Crystal, System, Functional, Remark, Energy of the product relative to the separated reactants [eV], "Reaction energy relative to the separated reactants, product at the best site found [eV]"
Ru(0001) clean surface, "reaction ZnEt2 → ZnEt* + Et* (dissociative adsorption), 1.01 nm² surface cell", rev-vdW-DF2//r2SCAN+rVV10, not checked against measurements, -2.22, -2.37